With r2SCAN, we obtain for Ag1 Au6 Cd1 [Cmmm] a cell volume per atom of 17.7 Å^3/atom.
Calculations on Au2 La1 Rh1 [I4/mmm] with mBEEF yield a cell volume per atom of 19.3 Å^3/atom.
With HSE12, we obtain for As1 Bi2 Se1 [C2/m] a cell volume per atom of 27.0 Å^3/atom.
With HSE06, we obtain for Au2MgSiTe4 [I-4] a cell volume per atom of 30.5 Å^3/atom.